1. α-cristobalite SiO$_2$(101) slab with 4.9 single Si–OH groups per square nanometer of surface, reaction O-GaEt2* + OH → O-GaEt(CH2CH2)* + H2O (hydrogen abstraction by a radical; following O-H* + GaEt3 → O-GaEt2* + C2H6; the grafted Ga is bonded to one O and one OH of the surface), 1.63 nm² supercell: r2SCAN+rVV10 Δμ$_z$ per cell (z outward, surface after the step minus surface before, any gaseous product removed) -0.02 e Å
2. H-covered AlN(000-1), reaction GeH4(g) + H* → GeH3* + H2(g) (exchange with a surface group; the molecule's Ge atom gives one of its own H atoms to the leaving group, and takes the surface's) at a surface N atom, H on three top atoms in four, 1.00 nm² cell: r2SCAN+rVV10 Δμ$_z$ per cell (z outward, surface after the step minus surface before, any gaseous product removed) -0.10 e Å
3. adsorbate-free amorphous Al$_2$O$_3$, etch step CH3Cl(g) → CH3 (on 1 O) + Cl (on 1 Al), with the surface's O-Al and O-Al formed, and O-Al parted (CH3Cl breaking its C-Cl bond), 1.11 nm² surface cell: r2SCAN+rVV10 (remark: one patch of a glass that a learned potential made) change in outward dipole moment per cell from the initial surface to the adsorbed products -0.31 e Å
4. β-Si3N4(0001) with 6.0 NH2 and 6.0 NH per nm², etch step (*N)2(*NH)Si(OH) + H2O(g) + NH3(g) → (*N)(*NH)Si(OH)2 + *NH + NH3(g) (H2O breaking the Si-N back bond (to *N), with NH3 as the proton's relay), 1.50 nm² cell: r2SCAN+rVV10 Δμ per cell along the outward normal (final minus initial surface, any gaseous product removed) 0.21 e Å
5. Cl-terminated Si(100)-(2×1) (one Cl per dimer atom), etch step (*Si)2(*SiCl)SiCl + ClF(g) → (*Si)2SiClF + *SiCl2 (ClF breaking the Si-Si dimer bond), 1.18 nm² surface cell: r2SCAN+rVV10 (remark: the molecule's second half may instead land elsewhere or escape) change in outward dipole moment per cell from the initial surface to the adsorbed products 0.01 e Å
6. F-terminated Ge(100)-(2×1) (one F per dimer atom), etch step Br2(g) → Br (on a further Ge and a further Ge) + Br (on the site's own Ge), with the surface's Ge-Ge parted, and Ge-F formed (the first reaction of Br2 near the Ge-Ge back bond of (*Ge)2GeF2; once the site has reacted with 1 F2), 1.28 nm² surface cell: r2SCAN+rVV10 change in the slab's outward dipole per simulation cell on going from the unreacted surface to the saddle point 0.03 e Å, change in outward dipole moment per cell from the initial surface to the adsorbed products 0.21 e Å